Q: What does ωB97M-V//r²SCAN+rVV10 give for the etch step *Zn + *OH + HF(g) → *Zn-F + H2O(g) (HF turning OH into H2O, with its F going to Zn; once the site has reacted with 1 HF) on clean amorphous InGaZnO4 surface (surface unit cell of 1.16 nm²) (remark: not checked against measurements; one patch of a glass that a learned potential made)?
A: The adsorption energy before reaction (negative if bound) is -0.18 eV and the energy of reaction at the most favorable site found, from isolated reactants to desorbed products is 0.26 eV.

Task: estimate the transition-state theory on r²SCAN+rVV10 result for trimethylgallium adsorbed on amorphous SiO2 with 4.1 OH per nm² (1.45 nm² cell, gas at 10 Pa) (remark: not checked against measurements; one patch of a glass that a learned potential made; the slab has a lower form).
Answer: lg θ_eq for molecular adsorption at 250 °C, with no reactions considered -7.0

Task: estimate the r²SCAN+rVV10 result for tricarbonyl(trimethylenemethane)ruthenium adsorbed on a full inhibitor layer of bis(dimethylamino)dimethylsilane (bound by SiMe2(NMe2)2 + H* → SiC4H12N* + C2H7N; 2.0 per nm²) on beta-Si3N4 (0001) with 6.0 OH and 6.0 NH groups per nm² (1.50 nm² surface unit cell) (remark: not checked against measurements; the slab has a lower form).
Answer: non-dissociative adsorption energy (negative if bound) -0.37 eV

Task: estimate the rev-vdW-DF2 result for the reaction Al(acac)(CH3)* → Al(acac)* + CH3* on Ni(111) (acac: acetylacetonate) (remark: this method puts whole depositions too far uphill).
Answer: reaction energy at infinite separation of the adsorbed species 0.05 eV

Q: What does r²SCAN+rVV10//rev-vdW-DF2 give for the reaction Ir(EtCp)(cod)(g) → Ir(s) + 39/4 C(s) + 21/4 CH4(g) (cod: 1,5-cyclooctadiene) (remark: this method missed its lab check, putting depositions too far uphill)?
A: The electronic energy of reaction is -5.97 eV, the Δ_rG at 200 °C, p_i = 1 bar for every gas is -9.03 eV, the Δ_rG at 300 °C, p_i = 1 bar for every gas is -9.59 eV and the Δ_rG at 400 °C, p_i = 1 bar for every gas is -10.14 eV.

Q: What does transition-state theory on r²SCAN+rVV10 (no better than guessing on published processes) give for the initial uptake of bis(ethylcyclopentadienyl)ruthenium after the inhibitor CF3COOH (100 Pa; a full layer wherever it stays) on bare Ru(0001) versus methylated amorphous SiO2 (a model of SiOCH), with 2.8 Si-CH3 and 1.4 OH per nm² (precursor at 10 Pa) (remark: this method missed its lab check on sticking probabilities; first steps on ideal surfaces, not a film's selectivity; one patch of a glass that a learned potential made; the limits are for a further step that takes 1 s or no time; the slab may have a lower form; this approach missed its lab check on selectivity)?
A: The lower limit of log10 of the uptake-rate ratio Ru(0001)/SiOCH at 150 °C is -24.6 and the upper bound of log_10(r_Ru(0001)/r_SiOCH), r = uptake rate, at 150 °C is -20.6.

Task: estimate the r²SCAN+rVV10 result for the HfN/Al0.67Sc0.33N/HfN stack in short circuit ((0001)-oriented wurtzite film, Hf-terminated (111) electrodes) (abrupt-interface single-domain slab with 8 cation planes, minority cations forming ordered zigzag chains, film lattice imposed in plane on NaCl-structure HfN, polarization directed toward higher plane numbers) (remark: not checked against measurements).
Answer: local density of states at the Fermi energy in cation plane 1 0.061 per eV per cation, local density of states at the Fermi energy in cation plane 2 0.0079 per eV per cation, local density of states at the Fermi energy in cation plane 3 0.0013 per eV per cation, local density of states at the Fermi energy in cation plane 4 0.00026 per eV per cation, local density of states at the Fermi energy in cation plane 5 0.00029 per eV per cation and local density of states at the Fermi energy in cation plane 6 0.0013 per eV per cation

Task: estimate the RPBE//rev-vdW-DF2 result for chain-C6 adsorbed on Si-terminated tetragonal WSi2(112) (chain-C6: a chain of bare carbon atoms) (remark: the same calculation in rev-vdW-DF2 missed its lab check).
Answer: E_f (vs. CH4(g), H2(g)) 11.91 eV